Calculated properties

PBEsol predicts that stannite CdCu2SiTe4 has a bulk modulus of 56 GPa. Stillinger-Weber (force field) gives Hg2Zn3SSe4 in R3m a bulk modulus of 64 GPa. MACE-MPA-0 (machine-learned potential) predicts that IrCo2Pt2 in P4/n has a bulk modulus of 257 GPa. PET-OMat-S (machine-learned potential) gives AgCaFeSi2 in I-4m2 (remark: not the ground state) a bulk modulus of 86 GPa. MACE-MPA-0 (machine-learned potential) predicts that Cu4GaPd in F-43m has a bulk modulus of 114 GPa. SevenNet-l3i5 (machine-learned potential) predicts that Al5Mn2Mo in I4/mmm has a bulk modulus of 142 GPa. PET-MAD-S 1.6 (machine-learned potential) gives Pb3Te5Zn2 in R-3m a bulk modulus of 45 GPa. MACE-MPA-0 (machine-learned potential) predicts that Rh2Co3PtAl2 in Pmmm has a bulk modulus of 187 GPa. PET-OMat-S (machine-learned potential) gives Pb5S2Se2Te in R3m a bulk modulus of 45 GPa. r2SCAN predicts that Ti2ZnZr2 in Cmmm (on the lattice of Zr2Ti2Ag) has a bulk modulus of 91 GPa. PET-MAD-S 1.6 (machine-learned potential) predicts that Br5ClCs2Sn in I4mm has a bulk modulus of 11 GPa. SevenNet-l3i5 (machine-learned potential) predicts that IrGe in C2/m has a bulk modulus of 194 GPa.